Computed values

Formula, Space group, Method, Result, experimental value
RaCoPoO6, "C2, monoclinic", HSE06, calculated minimum vertical gap between the valence and conduction bands 3.05 eV; calculated band gap including spin-orbit coupling 3.03 eV, -
Zr2Pd4GaAl intermetallic, "P-3m1, trigonal", r2SCAN, average QTAIM charge of Zr 1.78 e; average QTAIM charge of Pd -1.36 e; average QTAIM charge of Ga 0.28 e; average QTAIM charge of Al 1.62 e, -
Y2Au4Zn, C2/m, r2SCAN, elastic constant C44 16.6 GPa; elastic constant C55 24.4 GPa; elastic constant C66 10.4 GPa; elastic constant C15 21.3 GPa; elastic constant C25 -8.7 GPa; elastic constant C35 -6.7 GPa, -
Sr2Ni2Zn, C2/c, r2SCAN, Drude plasma energy ħΩ_p 3.09 eV; rms band velocity at the Fermi level 4.11 ×10⁵ m/s; product of electrical resistivity ρ and carrier mean free path λ 22.2 ×10⁻¹⁶ Ω m²; minimum plasma frequency 2.76 eV; max. plasma freq. 3.63 eV; ρλ along the most favorable axis 17.0 ×10⁻¹⁶ Ω m², -
calcium platinum indium phosphide (Ca2Pt7InP3), "I-4m2, tetragonal", r2SCAN, real part of the dielectric function at 633 nm -1.8; imaginary part of the dielectric function at 633 nm 21, -
PdPtAu intermetallic, "P3m1, trigonal", r2SCAN, real part of the dielectric function at 633 nm -14; imaginary part of the dielectric function at 633 nm 19, -
LaMgON, "Pca21, orthorhombic", r2SCAN, me*[001] 0.70 mₑ; electron effective mass along [100] 0.83 mₑ; electron m* (∥ b) 31 mₑ, -
SbP4O12, "P21, monoclinic", r2SCAN, net spin moment 0.00 Bohr magnetons per atom, -
Pd4PtBi, C2/m, r2SCAN, imaginary part of the interband dielectric function at 3 eV 11; imaginary part of the interband dielectric function at 5 eV 6.2, -
magnesium manganese oxide (Mg2Mn3O8), "Pmn21, orthorhombic", r2SCAN+U, hull distance 0.0 meV/atom; ρ_calc 4.29 g/cm³, -
HgS (mercury sulfide), "Pmmn, orthorhombic", r2SCAN+rVV10, shear modulus G 9.2 GPa; modulus of elasticity in tension 24.8 GPa; negative ratio of transverse to axial strain 0.35; ρ_calc 7.68 g/cm³; incompressibility K 22.6 GPa; universal anisotropy 2.1, "HgS (cinnabar, P3121): density = 8.12 g/cm³ (293 K); HgS (α (cinnabar), P3121): bulk modulus = 19.4 GPa (298 K)"
Sr2GaGe6, C2/m, r2SCAN, calculated E_gap 0.00 eV, -